First-principles data

## low-density a-InGaZnO₄ model with ρ = 4.75 g·cm⁻³, Ga atom (with a share of the trapped electrons; neighbours O at 1.84, 1.87 and 1.90 Å; nearest metal In at 2.61 Å; 1.88 Å from the defect) at an O vacancy (charge 0; the missing O was bonded to 2 In and 1 Ga; nearest metals In at 1.5 Å, Ga at 1.9 Å, Zn at 3.0 Å, In at 3.1 Å and Ga at 3.4 Å)
HSE06 on r2SCAN geometries results
remark: such values missed their lab check; a learned potential made the glass; includes a lasting rearrangement of the glass
⁷¹Ga quadrupolar coupling constant C_Q: 10.3 MHz
EFG asymmetry parameter η: 0.73

## amorphous SiO₂ (low density), one Cl2 molecule
transition-state theory on PBE0-D3(BJ) on r2SCAN+rVV10 geometries results
remark: not checked against measurements; the glass is a bond-switching model; uncertain by an order of magnitude or more; a real film may be far more permeable
log10 permeability in mol/(m s Pa) at 200 °C (dilute-gas limit, median of 5 cells): -14.6
log10 permeability in mol/(m s Pa) at 400 °C (dilute-gas limit, median of 5 cells): -14.7
log10 permeability in mol/(m s Pa) at 900 °C (dilute-gas limit, median of 5 cells): -14.6